Calculated properties

Formula; Space group; Functional; Result
KCu4(PO4)3; P-1; r²SCAN+U; "average Bader volume of K 19.3 Å^3; average Bader volume of Cu 10.3 Å^3; average Bader volume of P 2.7 Å^3; average Bader volume of O 14.1 Å^3"
Ga4Cu2Pd3; C2/m; DFT (r2SCAN); "average Bader volume of Pd 17.1 Å^3; average Bader volume of Cu 12.1 Å^3; average Bader volume of Ga 13.0 Å^3"
BiAg2S3; P-1; DFT (r2SCAN); "average Bader volume of Ag 18.4 Å^3; average Bader volume of Bi 21.8 Å^3; average Bader volume of S 23.0 Å^3"
ScAu2Ga; P63/mmc; DFT (r2SCAN); "average Bader volume of Sc 11.2 Å^3; average Bader volume of Au 23.4 Å^3; average Bader volume of Ga 15.7 Å^3"
Zn2Rh9Fe; P4/mmm; DFT (r2SCAN); "average Bader volume of Fe 9.8 Å^3; average Bader volume of Rh 14.8 Å^3; average Bader volume of Zn 10.2 Å^3"
Ta6NbGa; Pm-3; DFT (r2SCAN); "average Bader volume of Ta 17.9 Å^3; average Bader volume of Nb 16.9 Å^3; average Bader volume of Ga 17.9 Å^3"
AgCu3; P4/nmm; DFT (r2SCAN); "average Bader volume of Cu 11.8 Å^3; average Bader volume of Ag 16.3 Å^3"
MAX-phase AuTi3C2; -; DFT (r2SCAN); "average Bader volume of Ti 8.8 Å^3; average Bader volume of Au 23.8 Å^3; average Bader volume of C 12.9 Å^3"
silver metaphosphate (AgPO3); P21/c; DFT (r2SCAN); "average Bader volume of Ag 19.2 Å^3; average Bader volume of P 2.9 Å^3; average Bader volume of O 14.5 Å^3"
V5Ge3; I4/mcm; DFT (r2SCAN); "average Bader volume of V 11.3 Å^3; average Bader volume of Ge 18.2 Å^3"
Ca6MgAu2; Immm; DFT (r2SCAN); "average Bader volume of Ca 20.0 Å^3; average Bader volume of Mg 59.9 Å^3; average Bader volume of Au 52.9 Å^3"
C2H10N2O12S4Zn3; C2/c; r²SCAN+rVV10; "average Bader volume of N 12.3 Å^3; average Bader volume of H 3.8 Å^3; average Bader volume of Zn 10.3 Å^3; average Bader volume of C 7.6 Å^3; average Bader volume of S 13.3 Å^3; average Bader volume of O 15.3 Å^3"
C12H8CdCl2N2; C2/c; r²SCAN+rVV10; "average Bader volume of N 13.9 Å^3; average Bader volume of H 6.8 Å^3; average Bader volume of Cd 16.0 Å^3; average Bader volume of C 9.8 Å^3; average Bader volume of Cl 33.8 Å^3"
NaPu2F9; Cc; r²SCAN+U; "average Bader volume of Na 9.1 Å^3; average Bader volume of Pu 14.2 Å^3; average Bader volume of F 13.7 Å^3"
MnC6O2N6H8; C2/m; r²SCAN+rVV10; "average Bader volume of Mn 9.7 Å^3; average Bader volume of C 8.4 Å^3; average Bader volume of O 15.0 Å^3; average Bader volume of N 19.3 Å^3; average Bader volume of H 5.6 Å^3"
In3Ni12Sb; P4/mmm; DFT (r2SCAN); "average Bader volume of Ni 12.0 Å^3; average Bader volume of In 14.1 Å^3; average Bader volume of Sb 16.0 Å^3"
HgTlNaCl4; P21/m; r²SCAN+rVV10; "average Bader volume of Na 9.9 Å^3; average Bader volume of Tl 31.2 Å^3; average Bader volume of Hg 22.8 Å^3; average Bader volume of Cl 32.5 Å^3"
MoCaO3; C2/c; r²SCAN+U; "average Bader volume of Ca 11.9 Å^3; average Bader volume of Mo 10.5 Å^3; average Bader volume of O 12.8 Å^3"
C4H4CoN2O10V4; P21/m; r²SCAN+rVV10; "average Bader volume of Co 8.4 Å^3; average Bader volume of V 7.6 Å^3; average Bader volume of C 9.7 Å^3; average Bader volume of O 15.4 Å^3; average Bader volume of N 12.6 Å^3; average Bader volume of H 5.2 Å^3"
Pd5SnBi; P4/mmm; DFT (r2SCAN); "average Bader volume of Pd 17.6 Å^3; average Bader volume of Sn 15.6 Å^3; average Bader volume of Bi 22.6 Å^3"
PtPdCl6; C2/m; r²SCAN+rVV10; "average Bader volume of Pd 15.8 Å^3; average Bader volume of Pt 14.6 Å^3; average Bader volume of Cl 24.8 Å^3"
C2H5N3S2; P21; r²SCAN+rVV10; "average Bader volume of C 6.8 Å^3; average Bader volume of H 3.0 Å^3; average Bader volume of N 14.4 Å^3; average Bader volume of S 28.9 Å^3"
RhLa4Ge3; Pmm2; DFT (r2SCAN); "average Bader volume of La 24.8 Å^3; average Bader volume of Rh 25.8 Å^3; average Bader volume of Ge 28.1 Å^3"
Mn2CrGa; P4/mmm; DFT (r2SCAN); "average Bader volume of Mn 13.7 Å^3; average Bader volume of Cr 13.6 Å^3; average Bader volume of Ga 16.9 Å^3"